{"compound": "BaIrO5", "space_group": "P-1", "system": "point defect Ru(Ir), site fraction 1/4", "method": "DFT (LDA)", "average DOS within approximately ±0.4 eV of the Fermi level [states/eV per atom]": 0.492}
{"compound": "AgCu2", "space_group": "C2/m", "system": "neutral Cu vacancy (site 2 of 3), 36-atom cell", "method": "HSE12s", "average DOS within approximately ±0.4 eV of the Fermi level [states/eV per atom]": 0.234}
{"compound": "CaMg2LaAg4", "space_group": "R-3m", "system": "neutral point defect Ag(Ca), 32-atom host supercell", "method": "r2SCAN+D4", "average DOS within approximately ±0.4 eV of the Fermi level [states/eV per atom]": 0.512}
{"compound": "LaGa2SiGe", "space_group": "P3m1", "method": "r2SCAN+D3(BJ)+SOC", "average DOS within approximately ±0.4 eV of the Fermi level [states/eV per atom]": 0.322}
{"compound": "AgAu2I4", "space_group": "C2", "method": "AM05", "average DOS within approximately ±0.4 eV of the Fermi level [states/eV per atom]": 0.680}
{"compound": "Hf3TaNb3C7", "space_group": "Cm", "system": "neutral Nb vacancy (site 3 of 3), 42-atom cell", "method": "DFT-HSE06", "average DOS within approximately ±0.4 eV of the Fermi level [states/eV per atom]": 0.231}
{"compound": "PtSeTe", "space_group": "P3m1", "method": "optPBE-vdW", "average DOS within approximately ±0.4 eV of the Fermi level [states/eV per atom]": 0.365}
{"compound": "ZrNb4VN6", "space_group": "R3", "system": "neutral Nb-on-Zr antisite, 48-atom cell", "method": "r2SCAN-L", "average DOS within approximately ±0.4 eV of the Fermi level [states/eV per atom]": 0.320}
{"compound": "Ta4VMo", "space_group": "I4/mmm", "method": "DFT-HSE06", "average DOS within approximately ±0.4 eV of the Fermi level [states/eV per atom]": 0.972, "G_H [GPa]": 39.00, "VRH Young's modulus [GPa]": 110.3, "energy of mixing ΔE_mix (reference states: Ta2Mo and Ta2V, both in space group P4/mmm) [meV atom⁻¹]": 4.192, "VRH Poisson's ratio": 0.414, "longitudinal wave speed c_L in a polycrystal [km s⁻¹]": 4.300}
{"compound": "Y2Ir4GeSi3", "space_group": "P-4m2", "system": "neutral Ge-on-Ir antisite (site 2 of 3), 30-atom cell", "method": "r2SCAN+SOC", "average DOS within approximately ±0.4 eV of the Fermi level [states/eV per atom]": 0.429}
{"compound": "NbW3Se4Te4", "space_group": "P3m1", "system": "Mo substituting for W (site 2 of 3), 1 in 9", "method": "DFT-HSE06", "average DOS within approximately ±0.4 eV of the Fermi level [states/eV per atom]": 0.201}
{"compound": "ScRh2NiB", "space_group": "P4/mmm", "system": "point defect Co(Rh), site fraction 1/12", "method": "DFT-HSE06", "average DOS within approximately ±0.4 eV of the Fermi level [states/eV per atom]": 0.063}
{"compound": "NbVMo6", "space_group": "P4/mmm", "system": "point defect Re(Mo) (site 2 of 3), site fraction 1/24", "method": "r2SCAN+SOC", "average DOS within approximately ±0.4 eV of the Fermi level [states/eV per atom]": 0.497}
{"compound": "2H-niobium(IV) selenide", "space_group": "P6_3/mmc", "system": "vanadium substituting for niobium, site fraction 1/8", "method": "rMS-RPBEl", "average DOS within approximately ±0.4 eV of the Fermi level [states/eV per atom]": 0.576, "spin polarization P close to the Fermi level [%]": 2.36, "total spin magnetic moment of the cell [μB]": 2.307, "largest atomic spin magnetic moment [μB]": 1.597}
{"compound": "cubic Laves phase Mg2Th", "method": "DFT-HSE06", "average DOS within approximately ±0.4 eV of the Fermi level [states/eV per atom]": 0.837}
{"compound": "RuIr2Cu2Al4", "space_group": "C2", "system": "point defect Mn(Ru), site fraction 1/4", "method": "DFT (LDA)", "average DOS within approximately ±0.4 eV of the Fermi level [states/eV per atom]": 0.642, "spin polarization P close to the Fermi level [%]": 4.12, "total spin magnetic moment of the cell [μB]": 2.317, "largest atomic spin magnetic moment [μB]": 1.460}
{"compound": "CsCl-type PdAl", "method": "r2SCAN-L", "remark": "doubtful", "average DOS within approximately ±0.4 eV of the Fermi level [states/eV per atom]": 0.338}
{"compound": "NbPd12Al3", "space_group": "P4/mmm", "system": "Zn substituting for Pd (site 2 of 5), 8.33% Zn", "method": "LAK", "average DOS within approximately ±0.4 eV of the Fermi level [states/eV per atom]": 0.232}
{"compound": "tantalum mononitride (TaN)", "space_group": "P-62m", "system": "point defect K(Ta) (6-fold site), site fraction 1/18", "method": "DFT-HSE06", "average DOS within approximately ±0.4 eV of the Fermi level [states/eV per atom]": 0.145}
{"compound": "Ta3NbTi2C6", "space_group": "P3m1", "system": "neutral Ti vacancy (site 1 of 2), 48-atom cell", "method": "HSEsol", "average DOS within approximately ±0.4 eV of the Fermi level [states/eV per atom]": 0.222}
{"compound": "ferrous molybdate (FeMoO4)", "space_group": "F-43m", "system": "point defect S(O), site fraction 1/16", "method": "DFT-HSE06", "average DOS within approximately ±0.4 eV of the Fermi level [states/eV per atom]": 0.000, "total spin magnetic moment of the cell [μB]": 16, "largest atomic spin magnetic moment [μB]": 3.483}
{"compound": "AuCu2GeTe4", "space_group": "I-42m", "system": "neutral point defect V(Cu), 32-atom host supercell", "method": "SG4", "average DOS within approximately ±0.4 eV of the Fermi level [states/eV per atom]": 0.503}
{"compound": "Ta2W3Mo2", "space_group": "C2/m", "system": "neutral point defect N(i), 28-atom host supercell", "method": "DFT-PBEsol", "average DOS within approximately ±0.4 eV of the Fermi level [states/eV per atom]": 0.524}
{"compound": "Ba8IrO2", "space_group": "P-1", "method": "DFT-r2SCAN", "average DOS within approximately ±0.4 eV of the Fermi level [states/eV per atom]": 0.842}